{"compound": "La5Sn3N", "space_group": "P63/mcm, no. 193", "method": "DFT-r2SCAN", "real part of the dielectric constant at a wavelength of 633 nm": 8.5, "imaginary part of the dielectric function at 633 nm": 15}
{"compound": "YSc2", "space_group": "R-3m", "method": "DFT-r2SCAN", "real part of the dielectric constant at a wavelength of 633 nm": -2.2, "imaginary part of the dielectric function at 633 nm": 20}
{"compound": "Ca2Ir3CuSi4", "space_group": "P-4m2, no. 115", "method": "DFT-r2SCAN", "real part of the dielectric constant at a wavelength of 633 nm": -14, "imaginary part of the dielectric function at 633 nm": 11}
{"compound": "Hf4TaC5", "space_group": "R-3m, no. 166", "method": "DFT-r2SCAN", "real part of the dielectric constant at a wavelength of 633 nm": 6.5, "imaginary part of the dielectric function at 633 nm": 14}